First-principles data

Hf<sub>7</sub>O<sub>16</sub>Sr<sub>2</sub> (space group R-3); r2SCAN meta-GGA; clamped-ion dielectric permittivity ε(∞): 4.23; frequency of the softest optical mode at the Brillouin-zone center: 97 1/cm; highest zone-centre vibrational frequency including the LO shift: 788 1/cm; average frequency ω<sub>avg</sub> of the polar lattice vibrations: 257 1/cm